Calculations on a rhenium dopant on a silicon site in 4H-silicon carbide (4H polytype, charge +2, spin 1/2, on the quasi-cubic site of Si, about C1 symmetry, nucleus: Si with 4 C at 1.87 to 1.94 Å, 3.18 Å from the atom with the most spin) with DD-PBE0 on HSE06 geometries (remark: the isotropic part lacks core polarization) yield an A_iso(²⁹Si) of -28.9 MHz and a ²⁹Si dipolar hyperfine coupling T (A∥ = a_iso + 2T) of -2.93 MHz. Calculations on a selenium–gold defect pair (Se(Si)–Au(Si)) in Si (silicon) (charge +1, spin 1, about C3v symmetry, nucleus: Si with 4 Si at 2.34 to 2.36 Å, 3.86 Å from the atom with the most spin, mean of 6 alike) with PBEsol on HSE06 geometries (remark: the ground state is unsure; the isotropic part lacks core polarization) yield an A_iso(²⁹Si) of -7.57 MHz and a ²⁹Si dipolar hyperfine coupling T (A∥ = a_iso + 2T) of -2.01 MHz.